First-principles data

We ran PBEsol ΔSCF on r2SCAN geometries on a vacancy–Ge defect pair (V_{O}–Ge_{Al}) in α-Al2O3 (charge -1, atom: Al with 5 O at 1.86 to 2.01 Å, 1.8 Å from the defect) (remark: such values missed their lab check, which had only other elements) and found that its Al 2p XPS chemical shift relative to the defect-free host is -1.27 eV.